According to r2SCAN, the neutral Hf vacancy (V_{Hf}) (13-fold site) in hafnium oxide Hf4O (space group R-3) (calculated in a cell of 30 atoms) has an average outward movement of the atoms coordinating the defect site of 0.137 angstrom and a largest displacement magnitude among host-lattice atoms of 0.162 angstrom.
According to r2SCAN, Ta5TiC5Si (space group Cm) has an a of 10.43 angstrom, a length of lattice vector b of 3.101 angstrom and a unit-cell edge length c of 10.20 angstrom.
According to PBEsol, a S atom occupying an O lattice site (S_{O}) (site 1 of 2) in magnesium aluminum titanium oxide MgAl2TiO6 (space group R3) (site fraction 1/24) (remark: doubtful: the cell isn't fully relaxed) has a substitution energy of 5.18 eV.
At the HSE06 level, the neutral Br vacancy (V_{Br}) in cesium potassium chromium bromide Cs2KCrBr6 (space group Fm-3m) (30-atom cell, chemical potentials of the pure elements) (remark: doubtful: it includes the strain energy of another functional's geometry) shows an energy of formation of 1.51 eV.
According to SevenNet-l3i5 (machine-learned potential), the (110) facet of Ti2VFe intermetallic (space group P4/mmm) (thickness t = 6.2 Å) has an E_surf of 1.79 J/m2.
According to HSE06, a Cu atom occupying a Ga lattice site (Cu_{Ga}) in MAX-phase Mo2GaC (site fraction 1/8) (remark: doubtful: it includes the strain energy of another functional's geometry) has a substitution energy of 0.81 eV.
According to HSE06, a Mo atom occupying a Hf lattice site (Mo_{Hf}) (next to 6 N) in Hf2Nb2CN3 (space group P4/mmm) (site fraction 1/8) has a DOS near EF (about ±0.4 eV) of 0.279 states/eV per atom.
According to LDA, Hg2Zn4STe5 (space group P1) has a theoretical E_gap (HOMO-LUMO) of 0.149 eV.